PBE0-D3(BJ) on r²SCAN+rVV10 geometries run on amorphous silicon oxycarbide with 9% C and no H (modelled as Si42C10O64), reaction Si-O + HF → Si-F + H-O of one molecule with one Si-O bond, mean over 3 typical bonds (remark: the same calculation in r2SCAN+rVV10 missed its lab check on reaction energies; the glass is a bond-switching model; at some sites the attacked bond doesn't fully break) finished: energy change on reaction, starting from the free gas and the gas-free glass (negative when favoured) = 0.42 eV
RPBE-D3//r²SCAN+rVV10 run on EtSH adsorbed on amorphous InGaZnO4 with 6.9 OH per nm², adsorbed without dissociation, 0.86/nm² (remark: not checked against measurements; one small patch, and a learned potential made the glass; the surface is metastable, as it has a lower form) finished: adsorption energy (negative if bound) = -0.63 eV
r²SCAN+rVV10 run on one Ca atom on free-standing pristine graphene, where it lands, in a periodic sheet of 72 atoms finished: Φ (atom side) = 3.39 eV
transition-state theory on r²SCAN+rVV10 run on amorphous SiO2 film surface with an areal OH density of 4.1/nm², RuO4 adsorbed on a full inhibitor layer of 1,2,4-triazole (bound by triazole + OH* → C2H2N3* + H2O; 3.4 per nm²), less one molecule per cell,, in-plane cell area 1.45 nm², pressure of the gas 10 Pa (remark: not checked against measurements; one patch of a glass that a learned potential made; the slab has a lower form; with estimated vibrations) finished: log10 θeq of the intact molecule at 250 °C, neglecting reactions = -7.0
DD-r²SCAN run on C-type yttrium(III) oxide, oxygen vacancy adjacent to the yttrium vacancy, lowest-energy configuration for each charge state (remark: the supercell may bias an open shell's anisotropy; not checked against measurements) finished: minimum principal component of the elastic dipole tensor, charge state -2, Fermi level at the valence band maximum (positive for expansion) = 5.3 eV, intermediate principal double-force moment of the defect (elastic dipole, positive = expansive), charge -2, Fermi level at the top of the valence band = 7.6 eV, largest eigenvalue of the defect force-dipole tensor at charge -2, with the Fermi level at the valence band edge (positive when the defect expands the lattice) = 16.1 eV
rev-vdW-DF2 run on step from cyclo[CH(O)CH2CHCHCHCH]* and O* (initial state) to cyclo[CCH2CH(O)CHCHCH]* and OH* (final state) on the Mo(110) facet (remark: this method missed its lab check) finished: ETS − EIS, with the reactants adsorbed separately as the initial state = 1.50 eV
r2SCAN meta-GGA run on amorphous mixed oxide of indium, gallium and zinc in the atomic proportions 2:1:2, O atom (bonded to 1 In, 1 Ga and 2 Zn; 3.11 Å from the defect) at interstitial H (charge -1; as H on metal; nearest metals Zn at 1.6 Å, Ga at 1.8 Å, In at 3.0 Å, Zn at 3.5 Å and In at 3.5 Å) (remark: not checked against measurements; a learned potential made the glass; usually not the lowest form at this charge; includes a lasting rearrangement of the glass; without the cell's charged background, about 0.2 eV higher per unit of positive charge; with the core hole its sign may differ) finished: initial-state O 1s core-level binding energy shift relative to the O average in the defect-free film = 0.37 eV, initial-state ΔBE(O 1s) vs. the same atom without the defect = 0.13 eV
B2GP-PLYP-D3(BJ)//ωB97X-D3(BJ) run on gaseous WCl5(AsH3), name: (arsine)pentachlorotungsten (remark: not checked against measurements) finished: vertical ionization energy = 8.03 eV, adiabatic ionization energy = 7.87 eV, vertical electron affinity = 2.93 eV, adiabatic electron affinity (EA_a) = 3.20 eV
r²SCAN with semicore states run on a-InZnO (In:Zn = 1:3), Zn atom (bonded to 4 O at 1.91 to 2.03 Å), quenched, defect-free, sample ID 3 (remark: such values missed their lab check; a learned potential made the glass) finished: ⁶⁷Zn quadrupole coupling C_Q (eQV_zz/h) = 15.3 MHz
RPBE on r²SCAN+rVV10 geometries run on single Cr atom on S-deficient freestanding monolayer 1H-WS2, one S atom removed from the top surface (remark: the same calculation in r2SCAN+rVV10 missed its lab check) finished: maximum binding energy over all sites, relative to the free atom (positive = bound) = 2.08 eV, transition-state energy relative to the isolated atom, for passage through the sheet = 2.21 eV, energy at the most stable site relative to an adatom on the pristine sheet = -1.54 eV, energy of the penetration transition state referenced to the adatom on the pristine sheet = 2.75 eV
r2SCAN meta-GGA run on an O vacancy near the interface of amorphous HfO2 on amorphous In2O3, 1.0 Å into the amorphous HfO2 from interface 1, total charge +2, reaction: among the atoms of H in the O vacancy + H on a nearby anion, a step that breaks In-H, Hf-H and O-H and forms In-H, Hf-H and O-H (remark: one path at one site in one model; a more direct path may be much lower; not checked against measurements) finished: activation energy of the forward reaction = 1.50 eV, barrier height for the reverse reaction = 1.50 eV
rev-vdW-DF2 run on BCl3 on the bare tungsten (110) surface, adsorbed without dissociation, 0.88/nm² (remark: at best metastable, as a reacted form is lower in r2SCAN+rVV10) finished: shortest bond from adsorbate Cl to surface W = 2.55 angstrom
PBE0-D3(BJ)//ωB97X-D3(BJ) run on the gas-phase dissociative electron attachment e⁻ + GaMe(CF3) → Ga(CF3) + CH3⁻ (remark: not checked against measurements) finished: thermodynamic threshold (T = 0 K) = 1.45 eV
transition-state theory on rev-vdW-DF2//r²SCAN+rVV10 run on amorphous HfO2 film surface with an areal OH density of 6.7/nm², reaction SiMe2(NMe2)2 → SiMe2(NMe2)* + NMe2* (SiMe2(NMe2)2 = bis(dimethylamino)dimethylsilane), in-plane cell area 1.19 nm², pressure of the gas 10 Pa (remark: this method missed its lab check on sticking probabilities; one patch of a glass that a learned potential made; other bonds change too; the product can fall back, so it assumes a further step that takes 1 s; with estimated vibrations) finished: log10 of the net turnover frequency in s⁻¹ at 150 °C, neglecting competing reactions = -13.1, log10 of the net turnover frequency in s⁻¹ at 250 °C, neglecting competing reactions = -14.0, log10 of the net turnover frequency in s⁻¹ at 350 °C, neglecting competing reactions = -14.6, log10 of the net turnover frequency in s⁻¹ at 450 °C, neglecting competing reactions = -15.1
PBE0-D3(BJ)//ωB97X-D3(BJ) run on reaction NbFCl3(g) + e⁻ → NbFCl2⁺(g) + Cl(g) + 2e⁻ (remark: not checked against measurements) finished: thermodynamic threshold (T = 0 K) = 12.26 eV
r²SCAN on r²SCAN+rVV10 geometries run on non-crystalline SiOₓ of composition x = 1.5 (Si44O66 cell), reaction Si-O + HF → Si-F + H-O of one molecule with one Si-O bond, for a single 1.66 Å bond selected for its low transition-state energy, attacked Si coordinated by 3 O and 1 Si, leaving O by 2 Si, Si–O–Si angle 121° (remark: the same calculation in r2SCAN+rVV10 missed its lab check on reaction energies; the glass is a bond-switching model) finished: energy change on reaction, starting from the free gas and the gas-free glass (negative when favoured) = -0.29 eV